Calculations on a substitutional molybdenum impurity at the yttrium site (MoY) in yttrium aluminum garnet (Y3Al5O12) with DFT-HSE06 yield a closest molybdenum–oxygen distance, charge state -1 of 2.25 Å and a displacement of Mo from the lattice site in charge state -1 of 0.01 Å. Calculations on a C atom (bonded to N and 2 C; C-N 1.36 Å, C-C 1.40 to 1.41 Å) of intact adsorbed benzotriazole on hydroxylated monoclinic HfO2 (-111) facet with 2.3 terminal OH and 2.3 μ-OH groups per nm² (coverage 0.76 × 10¹⁴ cm⁻²) with PBEsol ΔSCF on r2SCAN+rVV10 geometries (remark: its lab check passed, but had no case like this) yield a C 1s BE (vs. E_vac of the adsorbate-free surface, one-point calibration to experiment) of 291.02 eV. With PBE0-D3(BJ), we obtain for the gas-phase reaction [LuCl3]2 → 2 LuCl3 (remark: not checked against measurements) a Δ_dissH(298 K) of 217.5 kJ mol⁻¹ and a ΔrS(298 K, 1 bar) of 173 J/(mol K). With ωB97M-V//ωB97X-D3(BJ), we obtain for the gas-phase ion-pair formation e⁻ + CI → C⁺ + I⁻ + e⁻ (remark: not checked against measurements) an Eth (thermochemical, 0 K) of 10.93 eV. With r2SCAN+rVV10, we obtain for isolated Mg atom on defective free-standing ML 1T-TiS2 (one V_S, upper S sublayer) (in its adsorbed configuration, reached from the upper face) (remark: this method missed its lab check) an out-of-plane position relative to the sheet centre plane of 2.05 Å. With one-shot HSE06 on r2SCAN+rVV10 orbitals and geometries, we obtain for an unsupported (112) nanosheet comprising 6 cationic layers of t-ZrO2 (P42/nmc) (clean slab with symmetry constraints, indexed to a 3.6 × 3.6 × 5.2 Å bulk cell) (remark: not checked against measurements) a ΔE_bulk of the parent phase relative to the m-phase (P21/c) of 96.6 meV per cation. With DD-r2SCAN, we obtain for a silicon vacancy defect (VSi) in α-quartz SiO2 (space group No. 154) (M_tot = 1 μ_B at q = -3, M_tot = 0 μ_B at q = -4, metastable state at q = -3) (remark: an unsure charge correction; such values missed their lab check) an Eem^vert (e⁻ capture, initial q = -3) of 2.09 eV, a vertical optical transition energy for electron ionization at q = -4 of 4.87 eV, a vertical emission energy for radiative hole capture at charge state -4 of 5.71 eV and a vertical optical ionization energy, hole to the valence band, initial charge state -3 of 8.49 eV. With rev-vdW-DF2, we obtain for *CHNH → *CNH + *H on Al3Ta(110) (Al-terminated) (remark: not checked against measurements) a ΔrE for separately adsorbed species of 0.92 eV. With harmonic transition-state theory on RPBE//rev-vdW-DF2, we obtain for CH3CHCH2* + O* -> CH2CHCH2* + OH* on Cu (111) (remark: a lower minimum lies just before the saddle) a common logarithm of the rate constant of the forward reaction in s⁻¹ per site, at 200 °C and unit coverages of 9.1, a common logarithm of the rate constant of the forward reaction in s⁻¹ per site, at 300 °C and unit coverages of 9.6 and a common logarithm of the rate constant of the forward reaction in s⁻¹ per site, at 400 °C and unit coverages of 10.0. Calculations on an isolated pair of neutral In and Os atoms (lowest electronic state found, the interaction energy over the bare nuclei's repulsion) with scalar-relativistic r2SCAN (remark: not checked against measurements) yield a Coulomb screening function at an internuclear distance of 0.9 Å of 0.00757 and a Coulomb screening function at an internuclear distance of 1 Å of 0.00529. Calculations on interstitial Ta in alpha-Si3N4 (space group P31c) with G₀W₀@r2SCAN + r2SCAN relaxation energies (remark: a lower state may be missing; spin-orbit coupling matters here, and is left out; less sure for a partly filled d or f shell; the host's gap may be too narrow; not converged with the cell's size; not checked against measurements) yield a (+2/+1) double donor level above the valence band of 3.05 eV, a (+1/-1) transition level above the valence band of 5.02 eV and a (-1/-2) double acceptor level above the valence band of 5.56 eV. With r2SCAN+rVV10, we obtain for a surface Ru atom (bonded to 2 H and 9 Ru; level with the adsorbate-free surface's top heavy atom) beside reacted Sn(NMe2)4 (split into C6H18N3Sn (on Ru) and C2H7N (with H from the slab, with no bond to the surface)) on Ru(0001), with a full layer of H in fcc hollows (coverage 0.99 per nm²) (remark: other products may be lower) a smallest bonded Ru–H distance of 1.85 Å, a largest bonded Ru–H distance of 1.86 Å, a minimum Ru–Ru bond length of 2.59 Å and a maximum Ru–Ru bond length of 2.73 Å. With RPBE, we obtain for the Li vacancy on Li-terminated L12 Al3Li(100) (outermost atoms shifted to the lowest-energy configuration found without enlarging the as-cut cell) (remark: not checked against measurements; its lowest form is Al vacancy plus Al on Li's site; this form of the face wouldn't be stable in equilibrium) an effective formation energy with chemical potentials set by the stoichiometric bulk crystal at 300 °C of 0.22 eV. With DFT-PBEsol, we obtain for Pd_Mo at the 1/2⟨111⟩ screw dislocation in cubic Mo (space group No. 229) (b = 1/2⟨111⟩, ξ ∥ ⟨111⟩, defect repeated periodically every 8.1 Å along the line) a shortest interatomic distance to Pd at the core of 2.67 Å, a Löwdin atomic charge of Pd at the dislocation core of 0.26 e, a separation between the most favourable binding site and the centre of the dislocation core of 1.6 Å and an excess Voronoi volume of its most stable site in the clean dislocation core of 3.3 %. With DFT-HSE06, we obtain for Y-substituted polar orthorhombic ZrO2 with Y on 18.8% of cation sites and 4.69% of the O sites vacant to compensate it (unstressed, disorder represented by a single Zr26Y6O61 quasirandom cell) (remark: not checked against measurements; the polar phase is strongly distorted; a more distorted form of the stress-free polar phase is lower) a Hill-averaged bulk modulus of 189 GPa and a Hill shear modulus, GH of 82 GPa. With DFT (LDA), we obtain for Al0.67Sc0.33N (wurtzite), Ga content 16.7% of cation sites (biaxially strained (-1%) (0001) film, single Al24Sc16Ga8N48 SQS, coherent polarization reversal through the layered hexagonal phase) a spontaneous polarization Ps (half the switched charge along c) of 119.4 μC/cm2.